First-principles data

When La2Ni2In(100) (P4/mbm) (d_slab = 7.5 Å) is calculated with WC (remark: doubtful), the density of states within about 0.2 eV of the Fermi level is 0.730 states/eV per atom.

When the neutral V(Te) defect (site 3 of 5) in ordered Mg0.8Cd0.2Te (R3m) (vs. pure elements, 30 atoms/cell) is calculated with r2SCAN, the defect formation energy is 4.17 eV.

When Cd substituting for In in PdAu4In2 (Cmmm) (1 in 8) is calculated with PBEsol, the substitution energy is 0.08 eV.

When a nanosheet of VCdI4 (C2/m) (1-layer-thick film) is calculated with PBEsol+DMFT, the theoretical band gap is 2.15 eV.

We ran HSE06 on the B(Be) defect in BeHgS2 (P-4m2) (1 in every 8 substituted) (remark: doubtful: it includes the strain energy of another functional's geometry) and found that its substitution energy is 3.70 eV.

When the neutral V(Al) defect (site 4 of 5) in Pt2Cu4Al9 (R3) (periodic cell with 30 atoms) is calculated with HSE06, the density of states within about 0.4 eV of the Fermi level is 0.169 states/eV per atom.

When Cd2Zn4STe5 (Cm) is calculated with r2SCAN, the volume is 29.0 Å³ per atom.

We ran r2SCAN on the Ni(Cr) defect (site 1 of 3) in TlCr5Se8 (P-1) (1 in every 10 substituted) and found that its lattice constant a is 3.660 Å, its lattice constant b is 9.077 Å, its lattice constant c is 9.614 Å, its mean distance from the doped site to its 6 nearest neighbours is 2.464 Å and its change in volume per atom is -0.541 %.

We ran LDA on B-site Zn (next to 3 N) in B₅N₄As (No. 44) (1 out of 25) and found that its density of states within about 0.4 eV of the Fermi level is 0.037 states/eV per atom.

We ran PBEsol on the (10-11) surface of Mn3Sn2 (R-3m) (4.5 Å film) (remark: not the ground state; doubtful: the cells may be in different spin or electronic states, so their differences needn't come from the stated change) and found that its net moment is 0.26 μB per atom.

When ordered Sn0.5GeSi0.5C (P1) is calculated with MACE-MPA-0 (machine-learned potential) (remark: doubtful: it relaxed to a cell whose proportions differ from the given one's by over 8%), the shear modulus (Hill average) is 29.26 GPa, the Young's modulus (Hill average) is 77.74 GPa, the highest zone-centre vibration of the computed cell is 812.4 cm⁻¹, the energy of mixing from Ge3SiC2 and Sn3SiC2 in the Cm structure is 8.429 meV/atom, the Poisson's ratio (Hill average) is 0.328 and the longitudinal speed of sound in a polycrystal is 4.638 km/s.

When the (001) surface of beta-SbO2 (C2/c) (6.5 Å film) is calculated with r2SCAN (remark: doubtful: it includes the strain energy of another functional's geometry), the surface energy is 1.41 J/m².

When a neutral Al interstitial in CdAl2S3Se (P1) (35-atom cell, from the pure elements) is calculated with r2SCAN, the defect formation energy is 3.14 eV.

When Ca4YIn5 (P4/mmm) is calculated with SevenNet-l3i5 (machine-learned potential), the lowest optical phonon at the zone centre (negative if imaginary) is 33.03 cm⁻¹.

When Ir2Co2NiAl5 (P2/m) is calculated with r2SCAN, the shortest distance between two atoms is 2.469 Å.

We ran HSE06 on a neutral Zr vacancy (8-fold site) in Zr2Sb (I4/mmm) (30-atom cell) and found that its density of states within about 0.4 eV of the Fermi level is 0.572 states/eV per atom.

We ran r2SCAN on the (010) surface of Ga5PAs3Sb (Cm) (6.0 Å film) and found that its theoretical smallest direct gap is 0.801 eV.

When the Be(Si) defect in akimotoite (magnesium metasilicate) (R-3) (1 in every 14 substituted) is calculated with r2SCAN, the theoretical widest gap near the Fermi level is 6.008 eV and the theoretical gap between filled and empty levels is 0.362 eV. In experiments on undoped MgSiO3 (enstatite, Pbca), the band gap is 8.8 eV (300 K, normal-incidence specular reflectance).

We ran PBEsol on a neutral Ga vacancy (site 2 of 2) in InGa2AlP4 (P1) (48-atom cell) and found that its theoretical widest gap near the Fermi level is 1.225 eV and its theoretical gap between filled and empty levels is 0.000 eV.

We ran PBEsol on a neutral La interstitial in CaLa2RuO6 (P21/c) (40-atom cell) and found that its net spin moment of the cell is 5 μB and its largest spin moment on one atom is 1.148 μB.

When CaOCl (C2/m) is calculated with HSE06+D3, the theoretical smallest direct gap is 5.424 eV and the hole mass (harmonic mean over directions) is 2.290 m_e.

When Mo2NbVSe8 (Pmm2) is calculated with rVV10, the density of states within about 0.4 eV of the Fermi level is 0.585 states/eV per atom, the spin polarisation near the Fermi level is -7.15 %, the shear modulus (Hill average) is 24.62 GPa, the Young's modulus (Hill average) is 62.86 GPa, the highest zone-centre vibration of the computed cell is 312.3 cm⁻¹ and the largest spin moment on one atom is 0.534 μB.

When WPd3(100) (Pmmn) (d_slab = 9.0 Å) is calculated with MS-PBEl, the work function is 4.99 eV.

When Nb2V2C3(001) (C2/m) (d_slab = 5.0 Å) is calculated with PBEsol, the work function is 4.00 eV.

When the Ag(Zn) defect in Ba3Au2Zn2P4 (P-3m1) (1 in every 8 substituted) is calculated with HSEsol, the density of states within about 0.4 eV of the Fermi level is 0.058 states/eV per atom.

When La2Pt2Sn (P2/m) is calculated with PBEsol, the density of states within about 0.4 eV of the Fermi level is 0.596 states/eV per atom.

When the neutral Pt(Al) defect in Y2PtAl (P4/mmm) (periodic cell with 32 atoms) is calculated with BLYP, the density of states within about 0.4 eV of the Fermi level is 0.551 states/eV per atom.

When SrCoRuGe2 (I-4m2) is calculated with r2SCAN+rVV10, the density of states within about 0.4 eV of the Fermi level is 0.496 states/eV per atom.

When the Mg(Ge) defect in germanium(IV) selenide (I-42d) (1 in every 16 substituted) is calculated with r2SCAN, the net spin moment of the cell is 2 μB and the largest spin moment on one atom is 0.167 μB.

We ran HSE06 on a sheet of SrMg2I6 and found that its lattice constant a is 4.343 Å, its lattice constant b is 23.01 Å and its height between the outermost atoms is 3.585 Å.

We ran r2SCAN on ordered AlP0.75As0.25 (Amm2) and found that its theoretical widest gap near the Fermi level is 1.699 eV and its theoretical gap between filled and empty levels is 1.699 eV.

When LaGa6(101) (P4/nbm) (d_slab = 11.8 Å) is calculated with PBEsol, the theoretical band gap is 0.00 eV.